DFT results

At the r²SCAN level, Ti3AsO2 (space group P-3m1) shows a density of states within about 0.2 eV of the Fermi level of 0.785 states/eV per atom.
According to r²SCAN, Hf₂Sc₄CuAu (space group Pmmm) has a density of states within about 0.2 eV of the Fermi level of 1.006 states/eV per atom.
According to r²SCAN, VCu (space group P4/mmm) has a density of states within about 0.2 eV of the Fermi level of 1.176 states/eV per atom and a mean Fermi velocity of 3.824 10⁵ m/s.
At the DFT-LDA level, Zr6RuIn2 (space group P-62m) shows a density of states within about 0.2 eV of the Fermi level of 1.086 states/eV per atom.
At the PBEsol+SOC level, Y₃Ni₂MnAl₃ (space group P-62m) (-1.5% (0001) biaxial strain) shows a density of states within about 0.2 eV of the Fermi level of 0.730 states/eV per atom, a largest spin moment on one atom of 2.585 μB and a largest orbital moment on one atom, in size of 0.019 μB.
At the GGA-PBEsol level, HgSb₂ (space group P-3m1) shows a density of states within about 0.2 eV of the Fermi level of 0.348 states/eV per atom and a mean Fermi velocity of 9.522 10⁵ m/s.
According to GGA-PBEsol, MgPd₃Cu₂ (space group P-3m1) (+1.5% (10-10) biaxial strain) has a density of states within about 0.2 eV of the Fermi level of 0.220 states/eV per atom, an energy relative to the unstrained cell of 4.289 meV/atom and a mean in-plane stress, positive in tension of 3.340 GPa.
According to LAK, Y2ZrIr3 (space group P4/mmm) has a density of states within about 0.2 eV of the Fermi level of 0.410 states/eV per atom.
According to HSE, WCu₇ (space group Fm-3m) (keeping the WCo₇ lattice) has a density of states within about 0.2 eV of the Fermi level of 0.255 states/eV per atom, a spin polarisation near the Fermi level of 23.39 % and a largest spin moment on one atom of 1.827 μB.
At the HSE03 level, Ag5Zn3 (space group P2/m) shows a density of states within about 0.2 eV of the Fermi level of 0.237 states/eV per atom.
According to r²SCAN, Zr₂IrNiGe₄ (space group Pm) has a density of states within about 0.2 eV of the Fermi level of 0.319 states/eV per atom.
At the GGA-PBEsol level, B2 CoGa (space group Pm-3m) (-1.5% biaxial strain in the (111) plane) shows a density of states within about 0.2 eV of the Fermi level of 0.678 states/eV per atom, a mean Fermi velocity of 2.677 10⁵ m/s, an energy relative to the unstrained cell of 7.312 meV/atom and a mean in-plane stress, positive in tension of -6.263 GPa.